Computed values

BF3 on an otherwise clean Ru(0001) surface, coverage 0.99 per nm², intact
functional: r2SCAN+rVV10
shortest bond from adsorbate B to surface Ru: 2.58 Å
shortest bond from adsorbate F to surface Ru: 2.39 Å
largest change in B-F bond length on adsorption: 0.064 Å